Calculated properties

crystal	case	theory	remark	quadrupole coupling C_Q of ²H [MHz]	field-gradient asymmetry η
amorphous InGaZnO_x (In/Ga/Zn molar ratio 2/1/1)	H atom (neighbours Zn at 1.70 Å (which has 4 O), In at 1.82 Å (5 O); nearest O at 2.62 and 2.65 Å) at an O vacancy holding one H (charge +1; as H on metal; the missing O was bonded to 1 In, 1 Ga and 2 Zn; nearest metals In at 1.9 Å, Zn at 2.0 Å, Zn at 2.1 Å, Ga at 2.2 Å and Ga at 3.6 Å)	LAK on r²SCAN geometries	such values missed their lab check, which had only other elements; a learned potential made the glass	0.086	0.02
amorphous InGaZnO_x (In/Ga/Zn molar ratio 1/1/4)	H atom (neighbours Zn at 1.67 Å (which has 3 O), Zn at 1.75 Å (3 O), Zn at 2.17 Å (4 O); nearest O at 2.34 and 2.66 Å) at interstitial H (charge -1; as H on metal; nearest metals Zn at 1.7 Å, Zn at 1.8 Å, Zn at 2.2 Å, Zn at 2.7 Å and Zn at 2.9 Å)	DFT-r2SCAN	such values missed their lab check, which had only other elements; a learned potential made the glass; usually not the lowest form at this charge; the sign means little, as η is near 1	0.044	0.90
a-InGaO (In:Ga = 3:1)	H atom (of a hydroxyl; nearest O at 0.967 and 2.02 Å; its O has In at 2.15 Å (which has 6 O), In at 2.27 Å (5 O)) at interstitial H (charge -1; as a hydroxyl; nearest metals In at 2.5 Å, In at 2.7 Å, In at 2.7 Å, In at 2.7 Å and In at 2.8 Å)	DFT-r2SCAN	such values missed their lab check, which had only other elements; a learned potential made the glass; it may ionize in a larger cell; metals trap two of the electrons, and in HSE06 such forms are almost never as stable as charge +1	0.292	0.07
amorphous InGaZnO_x (In/Ga/Zn molar ratio 1/1/2)	H atom (of a hydroxyl; nearest O at 0.997 and 1.70 Å; its O has Zn at 1.96 Å (which has 3 O), Zn at 1.96 Å (4 O), In at 2.44 Å (6 O)) at an O vacancy holding two H (charge +2; as one H on metal and a hydroxyl; the missing O was bonded to 1 In and 3 Zn; nearest metals Zn at 2.0 Å, Zn at 2.0 Å, In at 2.1 Å, Zn at 2.4 Å and Zn at 3.6 Å)	LAK on r²SCAN geometries	such values missed their lab check, which had only other elements; a learned potential made the glass	0.201	0.02
amorphous InGaZnO4	H atom (of a hydroxyl; nearest O at 0.981 and 1.98 Å; its O has Ga at 1.95 Å (which has 4 O), Ga at 2.07 Å (5 O), In at 2.53 Å (6 O)) at interstitial H (charge -1; as a hydroxyl; nearest metals Ga at 2.5 Å, Ga at 2.5 Å, Zn at 2.6 Å, Zn at 3.0 Å and In at 3.3 Å)	DFT-r2SCAN	such values missed their lab check, which had only other elements; a learned potential made the glass; it may ionize in a larger cell; metals trap two of the electrons, and in HSE06 such forms are almost never as stable as charge +1; includes a lasting rearrangement of the glass	0.250	0.09
amorphous In-Zn oxide (In:Zn = 1:3)	H atom (neighbours Zn at 1.77 Å (which has 4 O), Zn at 1.90 Å (4 O), In at 2.10 Å (5 O); nearest O at 2.50 and 2.54 Å) at interstitial H (charge -1; as H on metal; nearest metals Zn at 1.8 Å, Zn at 1.9 Å, In at 2.1 Å, Zn at 2.9 Å and Zn at 3.0 Å)	LAK on r²SCAN geometries	such values missed their lab check, which had only other elements; a learned potential made the glass; usually not the lowest form at this charge; the sign means little, as η is near 1	0.032	0.93
a-InZnO (In:Zn = 2:1)	H atom (neighbours In at 1.84 Å (which has 5 O), In at 2.17 Å (4 O); nearest O at 2.44 and 2.71 Å) at an O vacancy holding one H (charge +1; as H on metal; the missing O was bonded to 4 In; nearest metals In at 2.1 Å, In at 2.2 Å, In at 2.6 Å, In at 3.0 Å and In at 3.5 Å)	HSE06 on r²SCAN geometries	such values missed their lab check, which had only other elements; a learned potential made the glass	0.049	0.16
amorphous InGaZnO_x (In/Ga/Zn molar ratio 1/2/1)	H atom (neighbours Ga at 1.55 Å (which has 3 O); nearest O at 2.57 and 2.66 Å) at an O vacancy holding two H (charge 0; as two H on metals; the missing O was bonded to 1 In, 2 Ga and 1 Zn; nearest metals Ga at 1.8 Å, Ga at 2.1 Å, In at 2.1 Å, Zn at 2.6 Å and Zn at 3.6 Å)	HSE06 on r²SCAN geometries	such values missed their lab check, which had only other elements; a learned potential made the glass	0.080	0.02
a-InZnO (In:Zn = 1:1)	H atom (of a hydroxyl; nearest O at 1.022 and 1.48 Å; its O has Zn at 2.14 Å (which has 4 O), In at 2.19 Å (5 O), In at 2.23 Å (6 O)) at interstitial H (charge -1; as a hydroxyl; nearest metals Zn at 2.5 Å, In at 2.6 Å, In at 2.7 Å, Zn at 2.8 Å and In at 2.8 Å)	HSE06 on r²SCAN geometries	such values missed their lab check, which had only other elements; a learned potential made the glass; it may ionize in a larger cell; metals trap two of the electrons, and in HSE06 such forms are almost never as stable as charge +1; includes a lasting rearrangement of the glass	0.140	0.03
amorphous InGaZnO_x (In/Ga/Zn molar ratio 4/2/3)	H atom (neighbours In at 1.84 Å (which has 4 O), In at 2.05 Å (5 O); nearest O at 2.50 and 2.69 Å) at an O vacancy holding two H (charge +2; as one H on metal and a hydroxyl; the missing O was bonded to 3 In; nearest metals In at 2.0 Å, In at 2.2 Å, In at 2.2 Å, Ga at 3.0 Å and Zn at 3.1 Å)	LAK on r²SCAN geometries	such values missed their lab check, which had only other elements; a learned potential made the glass	0.056	0.29
amorphous InGaZnO_x (In/Ga/Zn molar ratio 4/1/1)	H atom (of a hydroxyl; nearest O at 1.025 and 1.49 Å; its O has Zn at 1.99 Å (which has 5 O), Ga at 2.07 Å (5 O), In at 2.24 Å (6 O)) at interstitial H (charge +1; as a hydroxyl; nearest metals Zn at 2.3 Å, In at 2.6 Å, Ga at 2.7 Å, In at 2.7 Å and In at 2.9 Å)	LAK on r²SCAN geometries	such values missed their lab check, which had only other elements; a learned potential made the glass; includes a lasting rearrangement of the glass	0.133	0.07
amorphous InGaZnO_x (In/Ga/Zn molar ratio 1/3/2)	H atom (of a hydroxyl; nearest O at 0.971 and 2.12 Å; its O has Zn at 2.08 Å (which has 5 O), In at 2.27 Å (6 O), In at 2.32 Å (6 O)) at interstitial H (charge +1; as a hydroxyl; nearest metals Zn at 2.4 Å, In at 2.5 Å, In at 2.8 Å, Ga at 2.9 Å and Zn at 2.9 Å)	DFT-r2SCAN	such values missed their lab check, which had only other elements; a learned potential made the glass	0.286	0.04
amorphous Ga-Zn oxide (Ga:Zn = 1:2)	H atom (neighbours Ga at 1.63 Å (which has 4 O), Zn at 1.80 Å (5 O); nearest O at 2.31 and 2.44 Å) at interstitial H (charge -1; as H on metal; nearest metals Ga at 1.6 Å, Zn at 1.8 Å, Zn at 2.8 Å, Ga at 2.9 Å and Ga at 2.9 Å)	HSE06 on r²SCAN geometries	such values missed their lab check, which had only other elements; a learned potential made the glass; usually not the lowest form at this charge	0.060	0.52
In$_2$O$_3$ in the amorphous state	H atom (neighbours In at 2.00 Å (which has 5 O), In at 2.03 Å (4 O); nearest O at 2.47 and 2.49 Å) at interstitial H (charge -1; as H on metal; nearest metals In at 2.0 Å, In at 2.0 Å, In at 2.6 Å, In at 2.8 Å and In at 3.4 Å)	LAK on r²SCAN geometries	such values missed their lab check, which had only other elements; a learned potential made the glass; usually not the lowest form at this charge	0.045	0.15
amorphous InGaZnO_x (In/Ga/Zn molar ratio 5/1/3)	H atom (of a hydroxyl; nearest O at 0.984 and 1.91 Å; its O has In at 2.18 Å (which has 6 O), In at 2.19 Å (6 O), In at 2.27 Å (5 O)) at interstitial H (charge +1; as a hydroxyl; nearest metals In at 2.3 Å, In at 2.5 Å, In at 2.6 Å, Ga at 2.6 Å and In at 3.2 Å)	HSE06 on r²SCAN geometries	such values missed their lab check, which had only other elements; a learned potential made the glass	0.242	0.05
Ga$_2$O$_3$ in the amorphous state	H atom (of a hydroxyl; nearest O at 1.003 and 1.59 Å; its O has Ga at 1.84 Å (which has 4 O), Ga at 2.10 Å (5 O)) at interstitial H (charge -1; as a hydroxyl; nearest metals Ga at 2.5 Å, Ga at 2.5 Å, Ga at 2.8 Å, Ga at 3.0 Å and Ga at 3.0 Å)	DFT-r2SCAN	such values missed their lab check, which had only other elements; a learned potential made the glass; metals trap two of the electrons, and in HSE06 such forms are almost never as stable as charge +1; includes a lasting rearrangement of the glass	0.187	0.10
amorphous InGaZnO_x (In/Ga/Zn molar ratio 1/3/6)	H atom (neighbours Ga at 1.55 Å (which has 3 O); nearest O at 2.50 and 2.67 Å) at an O vacancy holding one H (charge +1; as H on metal; the missing O was bonded to 2 Ga and 1 Zn; nearest metals Ga at 1.8 Å, Zn at 2.3 Å, Ga at 2.3 Å, Zn at 3.1 Å and Ga at 3.1 Å)	DFT-r2SCAN	such values missed their lab check, which had only other elements; a learned potential made the glass	0.088	0.03